Simulation summary

AM05 predicts that Li₇O₂Cl₃ [No. 139] has a mean electronic relative permittivity of 3.110, a long-wavelength refractive index (mean over directions) of 1.763 and a birefringence (extraordinary less ordinary index) of -0.004.
PBEsol gives Ba₃In₂O₆ [No. 139] (-1% biaxial strain parallel to (110)) a lowest optical phonon at the zone centre (negative if imaginary) of 54.96 cm⁻¹, a mean electronic relative permittivity of 4.803 and a long-wavelength refractive index (mean over directions) of 2.192.